formula & symmetry & case & functional & result \\
\hline
Al3PAsSb & P3m1 & - & PBE & theoretical band-gap energy 0.49 eV \\
InPdCs & F-43m & at 1.5 GPa & MS2 & near-Fermi-level density of states (DOS, window half-width ≈ 0.2 eV) 0.445 states/eV per atom; average Fermi velocity 3.578 10⁵ m/s \\
Co2NiMn & I4/mmm & on the lattice of Co2NiAl & PBEsol & theoretical band-gap energy 0.00 eV \\
VWCN & I-4m2 & - & AM05 & net magnetization 0.03 Bohr magnetons per atom \\